Simulation summary

CaYCo4P4 (P4/mmm) was studied in r2SCAN, where its DOS(EF) equals 0.37 per eV per atom. VFe4Rh (Cmmm) was studied in r2SCAN, where its DOS(EF) equals 0.62 per eV per atom. Within r2SCAN, tetragonal MgCo5Al4 (P4/mmm, no. 123) is found to have a DOS(EF) of 0.23 per eV per atom. Within r2SCAN, tetragonal Y2ScPt9 (P4/mmm, no. 123) is found to have a DOS(EF) of 0.74 per eV per atom. Within r2SCAN, tetragonal Cr2FeB2 (P4/mbm, no. 127) is found to have a DOS(EF) of 0.51 per eV per atom. Within r2SCAN, W2As3 (C2/m) is found to have a DOS(EF) of 0.33 per eV per atom. orthorhombic Ta4Ge2C (Pbam, no. 55) was studied in r2SCAN, where its DOS(EF) equals 0.37 per eV per atom. tetragonal Sr4Fe3RuO12 (P4/mmm, no. 123) was studied in r2SCAN+U, where its DOS(EF) equals 0.053 per eV per atom. tetragonal Pd4Cu4Au (I4/mmm, no. 139) was studied in r2SCAN, where its DOS(EF) equals 0.50 per eV per atom. monoclinic La3FeSi3 (C2/m, no. 12) was studied in r2SCAN, where its DOS(EF) equals 0.49 per eV per atom. hexagonal ScAuIn (P63/mmc, no. 194) was studied in r2SCAN, where its DOS(EF) equals 0.45 per eV per atom. AgZn2 (C2/m) was studied in r2SCAN, where its DOS(EF) equals 0.23 per eV per atom. tetragonal MgIn9Ga2 (P4/mmm, no. 123) was studied in r2SCAN, where its DOS(EF) equals 0.37 per eV per atom. Within r2SCAN, Zr2Ta3Fe (R-3m) is found to have a DOS(EF) of 0.74 per eV per atom. Within r2SCAN, HfZr3Cu2 (P4/mmm) is found to have a DOS(EF) of 0.83 per eV per atom. tetragonal ScZrSb (I4/mmm, no. 139) was studied in r2SCAN, where its DOS(EF) equals 1.08 per eV per atom. Y4Rh4Ge3 (C2/c) was studied in r2SCAN, where its DOS(EF) equals 0.42 per eV per atom. Within r2SCAN, tetragonal HfAgGe (I4/mmm, no. 139) is found to have a DOS(EF) of 0.23 per eV per atom. Ni3Pd13 (Amm2) was studied in r2SCAN, where its DOS(EF) equals 0.86 per eV per atom. Within r2SCAN, ScRuP (Pnma) is found to have a DOS(EF) of 0.33 per eV per atom. orthorhombic EuCu5Al7 (Imm2, no. 44) was studied in r2SCAN, where its DOS(EF) equals 0.29 per eV per atom. Within r2SCAN, tetragonal SrPt2InGe (P4/nmm, no. 129) is found to have a DOS(EF) of 0.50 per eV per atom. Within r2SCAN, HfZrRhIr (F-43m) is found to have a DOS(EF) of 0.85 per eV per atom. Within r2SCAN, MoPd2Au (R-3m) is found to have a DOS(EF) of 1.00 per eV per atom. tetragonal In4SnTe3 (I4/mcm, no. 140) was studied in r2SCAN+rVV10, where its DOS(EF) equals 0.068 per eV per atom. orthorhombic Ba2Pd2Ge (Fdd2, no. 43) was studied in r2SCAN, where its DOS(EF) equals 0.075 per eV per atom. Within r2SCAN, rhombohedral La2Pd6Al (R-3m, no. 166) is found to have a DOS(EF) of 0.36 per eV per atom. Ti6ZnIn3 (P21/m) was studied in r2SCAN, where its DOS(EF) equals 0.43 per eV per atom. Within r2SCAN, Ca6IrPt (P-31c) is found to have a DOS(EF) of 0.51 per eV per atom. tetragonal Y4GeS3 (I4/mmm, no. 139) was studied in r2SCAN, where its DOS(EF) equals 0.31 per eV per atom. Au5Al4 (Immm) was studied in r2SCAN, where its DOS(EF) equals 0.22 per eV per atom. Within r2SCAN, tetragonal Mg2MoRh5B2 (P4/mbm, no. 127) is found to have a DOS(EF) of 0.34 per eV per atom.